FeRhCo2 [I-4m2, #119] / r2SCAN+rVV10 / total magnetic moment per atom: 1.9 μB/atom
Mg3ScNi4 [P4/mmm, #123] / r²SCAN / atomic volume: 14 Å^3/atom
HfTaSnS6 [P3m1, #156] / MS-B86bl / DOS within ~0.4 eV of EF: 0.228 states/eV per atom
Pb2Sn2HgS5 [Cm, #8] / HSE / E_f: -0.4 eV atom⁻¹